Simulation summary

| formula | system | method | remark | result |
|---|---|---|---|---|
| thermal ALD of NiAl on Al-terminated NiAl(100) from Ni(CH2CHCH2)Cp, then Al(N(CH3)2)3, then H2 | doses: 10 Pa for 2 s then 100 Pa for 10 s then 100 Pa for 10 s, with 5 s purges | a mean-field microkinetic model on optB88-vdW//rev-vdW-DF2 (worse than guessing on published processes) | this model missed its lab check; growth from the precursor alone may be false; the precursor already loosens a ligand as it lands; the model has no sink for the precursor's carbon, so any that stays limits growth; no growth of NiAl, with solid C favoured; that may be false, as this functional puts deposition too far uphill | net areal density of Al atoms added per cycle at 100 °C 0.00 atoms/nm²; net areal density of Ni atoms added per cycle at 100 °C 0.00 atoms/nm²; net areal density of Al atoms added per cycle at 200 °C 0.00 atoms/nm²; net areal density of Ni atoms added per cycle at 200 °C 0.00 atoms/nm² |
| thermal ALD of CuAl2 on Al/Cu-terminated θ-CuAl2(101) from [Cu(Me-amd)]2, then Al(CH3)3, then H2 | doses: 10 Pa for 2 s then 100 Pa for 10 s then 100 Pa for 10 s, with 5 s purges, Me-amd: N,N'-dimethylacetamidinate | a mean-field microkinetic model on rev-vdW-DF2 (worse than guessing on published processes) | this model missed its lab check; growth from the precursor alone may be false; the precursor already loosens a ligand as it lands; the model has no sink for the precursor's carbon, so any that stays limits growth; saturation is unsure, as dense layers rebuild the surface; self-limited growth, off the film's composition, with solid C favoured; not yet steady | net areal density of Al atoms added per cycle at 100 °C 0.00 atoms/nm²; net areal density of Cu atoms added per cycle at 100 °C 0.49 atoms/nm² |
| Ni2Al3 thermal ALD with alternating Ni(CO)4 and Al(CH3)3 pulses, Ni(CO)4 first, on Al-terminated Ni2Al3(10-11) | doses: 10 Pa for 2 s then 100 Pa for 10 s, with 5 s purges | a mean-field microkinetic model on rev-vdW-DF2 (worse than guessing on published processes) | this model missed its lab check; growth from the precursor alone may be false; the model has no sink for the precursor's carbon, so any that stays limits growth; saturation is unsure, as dense layers rebuild the surface; no growth of Ni2Al3, with solid C favoured; that may be false, as this functional puts deposition too far uphill | net areal density of Al atoms added per cycle at 100 °C 0.00 atoms/nm²; net areal density of Ni atoms added per cycle at 100 °C 0.0052 atoms/nm²; net areal density of Al atoms added per cycle at 200 °C 0.00 atoms/nm²; net areal density of Ni atoms added per cycle at 200 °C 0.00 atoms/nm² |
| thermal ALD of RuAl on Al/Ru-terminated RuAl(110) from Ru(acac)2(CO)2, then AlH3(N(CH3)3) | doses: 10 Pa for 2 s then 100 Pa for 10 s, with 5 s purges, acac: acetylacetonate | a mean-field microkinetic model on r2SCAN+rVV10//rev-vdW-DF2 (worse than guessing on published processes) | this model missed its lab check; the model has no sink for the precursor's carbon, so any that stays limits growth; the slab's lower magnetic state isn't used; the cycles deposit an excess of the co-reactant's metal, off the film's composition, with solid AlN favoured; the co-reactant alone keeps depositing its own metal | net areal density of Al atoms added per cycle at 300 °C 1.2e+07 atoms/nm²; net areal density of Ru atoms added per cycle at 300 °C 0.22 atoms/nm² |
| thermal ALD of CuAl on Al/Cu-terminated η2-CuAl(001) (axes b < c < a) from [Cu(iPr-amd)]2, then AlCl3, then H2 | doses: 10 Pa for 2 s then 100 Pa for 10 s then 100 Pa for 10 s, with 5 s purges, iPr-amd: N,N'-diisopropylacetamidinate | a mean-field microkinetic model on rev-vdW-DF2 (worse than guessing on published processes) | this model missed its lab check; growth from the precursor alone may be false; the precursor already loosens a ligand as it lands; the model has no sink for the precursor's carbon, so any that stays limits growth; saturation is unsure, as dense layers rebuild the surface; no growth of CuAl; that may be false, as this functional puts deposition too far uphill | net areal density of Al atoms added per cycle at 100 °C 0.00 atoms/nm²; net areal density of Cu atoms added per cycle at 100 °C 0.00 atoms/nm² |
| thermal ALD recipe for IrAl with IrF6 dosed before Al(CH3CH(CH2)CH3)3 on (110)-oriented, Al/Ir-terminated IrAl | doses: 10 Pa for 2 s then 100 Pa for 10 s, with 5 s purges | a mean-field microkinetic model on RPBE//rev-vdW-DF2 (worse than guessing on published processes) | this model missed its lab check; saturation is unsure, as dense layers rebuild the surface; no growth of IrAl, with solid AlF3 favoured; that may be false, as this functional puts deposition too far uphill | net areal density of Al atoms added per cycle at 100 °C 0.00 atoms/nm²; net areal density of Ir atoms added per cycle at 100 °C 0.00 atoms/nm² |
| thermal ALD of ZrAl3 on Al-terminated D023-ZrAl3(110) from Zr(CH3O)(MeCp)2(CH3), then Al(CH3CH(CH2)CH3)3 | doses: 10 Pa for 2 s then 100 Pa for 10 s, with 5 s purges | a mean-field microkinetic model on rev-vdW-DF2 (worse than guessing on published processes) | this model missed its lab check; the model has no sink for the precursor's carbon, so any that stays limits growth; the cycles deposit an excess of the co-reactant's metal, with solid C favoured; the co-reactant alone keeps depositing its own metal; not yet steady | net areal density of Al atoms added per cycle at 300 °C 8.2 atoms/nm²; net areal density of Zr atoms added per cycle at 300 °C 0.00 atoms/nm² |